Calculated properties

We ran r2SCAN+rVV10 on C15H18N2O (P-1) and found that its zz component of the O electric-field-gradient tensor in its principal axis system is 17.1 ×10²¹ V/m², its asymmetry parameter of the electric field gradient at O is 0.74, its O quadrupolar coupling magnitude is 10.6 MHz and its highest zero-field quadrupole resonance frequency of the O nuclei is 2.92 MHz.